DFT results

GGA-PBEsol run on Mg2KCsF6 (space group Fm-3m, No. 225) finished: mean clamped-ion dielectric constant = 2.300, long-wavelength index of refraction (isotropic average) = 1.517, birefringence (ne − no) = 0.000
GGA-PBEsol run on GaInAl2O6 (space group R3, No. 146) finished: mean clamped-ion dielectric constant = 3.995, long-wavelength index of refraction (isotropic average) = 1.999, birefringence (ne − no) = -0.048
GGA-PBE run on Sr2RbCsCl6 (space group Amm2, No. 38) finished: mean clamped-ion dielectric constant = 2.559, long-wavelength index of refraction (isotropic average) = 1.600
GGA-PBEsol run on Y2TaNbO8 (space group P2) finished: mean clamped-ion dielectric constant = 4.857, long-wavelength index of refraction (isotropic average) = 2.204
DFT-LDA run on AlScN2 (space group Pmmn, No. 59) (remark: doubtful) finished: mean clamped-ion dielectric constant = 8.058
GGA-PBE run on ZrHfSi2O8 (space group I-4m2, No. 119) finished: mean clamped-ion dielectric constant = 4.043
GGA-PBE run on KCsH2F4 (space group I422, No. 97) finished: mean clamped-ion dielectric constant = 2.022, long-wavelength index of refraction (isotropic average) = 1.422, birefringence (ne − no) = -0.013
PBE+D3(BJ) run on Al4TeSSe2 (space group P3m1, No. 156) finished: mean clamped-ion dielectric constant = 7.064
GGA-PBEsol run on AlB3P4 (space group P-43m, No. 215) (remark: doubtful) finished: mean clamped-ion dielectric constant = 10.07, long-wavelength index of refraction (isotropic average) = 3.173
RPBE run on Al4AsP3 (space group P-43m, No. 215) finished: mean clamped-ion dielectric constant = 8.323, long-wavelength index of refraction (isotropic average) = 2.885, birefringence (ne − no) = 0.000
GGA-PBE run on Al2GaN3 (space group Cm, No. 8) finished: mean clamped-ion dielectric constant = 4.966
GGA-PBEsol run on HfGeO4 (space group P2/c, No. 13) finished: mean clamped-ion dielectric constant = 4.196, long-wavelength index of refraction (isotropic average) = 2.048
GGA-PBEsol run on Hf2SrBaO6 (space group I-42m, No. 121) finished: mean clamped-ion dielectric constant = 4.591, long-wavelength index of refraction (isotropic average) = 2.143, birefringence (ne − no) = 0.021
DFT-LDA run on AlSi2TaO8 (space group I-4m2, No. 119) finished: mean clamped-ion dielectric constant = 4.118, long-wavelength index of refraction (isotropic average) = 2.029, birefringence (ne − no) = 0.078
GGA-PBE run on InAl3Sb4 (space group P-43m, No. 215) (remark: doubtful) finished: mean clamped-ion dielectric constant = 14.08, long-wavelength index of refraction (isotropic average) = 3.752
r²SCAN+D3(BJ) run on SrBaTe2 (space group P4/mmm, No. 123) finished: mean clamped-ion dielectric constant = 5.380, long-wavelength index of refraction (isotropic average) = 2.320
r2SCAN meta-GGA run on Ac4O4BrCl3 (space group I4mm) finished: mean clamped-ion dielectric constant = 3.841, long-wavelength index of refraction (isotropic average) = 1.960, birefringence (ne − no) = -0.036
GGA-PBE run on Mg3ZnS4 (space group P-43m) finished: mean clamped-ion dielectric constant = 4.438, long-wavelength index of refraction (isotropic average) = 2.107, birefringence (ne − no) = 0.000
GGA-PBEsol run on LuSbO3 (space group R-3, No. 148) finished: mean clamped-ion dielectric constant = 5.264, long-wavelength index of refraction (isotropic average) = 2.294, birefringence (ne − no) = -0.103
GGA-PBEsol run on SnGeO4 (space group F222) (remark: doubtful) finished: mean clamped-ion dielectric constant = 4.200, long-wavelength index of refraction (isotropic average) = 2.050
GGA-PBEsol run on CdMgTe2 (space group P3m1, No. 156) (remark: doubtful) finished: mean clamped-ion dielectric constant = 6.923, long-wavelength index of refraction (isotropic average) = 2.631
GGA-PBEsol run on AlGa2PAs2 (space group P3m1, No. 156) (remark: doubtful) finished: mean clamped-ion dielectric constant = 11.49
GGA-PBE run on wurtzite ZnO (space group P63mc) (remark: doubtful) finished: mean clamped-ion dielectric constant = 5.394, long-wavelength index of refraction (isotropic average) = 2.322 [measured: electronic permittivity 3.75 (wurtzite), refractive index 2.013 (zincite, at 589 nm)]
GGA-PBEsol run on NbLi3S4 (space group P-43m, No. 215) finished: mean clamped-ion dielectric constant = 3.142, long-wavelength index of refraction (isotropic average) = 1.772, birefringence (ne − no) = 0.000